crystal  system  method  computed band gap [eV]
Ca2PtAs2  (001) film, about 10 Å thick (on the ordered crystal's own axes), with Bi for the outermost As  r2SCAN  0.00